First-principles data

Within r2SCAN, the (131) surface of Sc5In in Cmmm is found to have a surface energy of 1.21 J/m².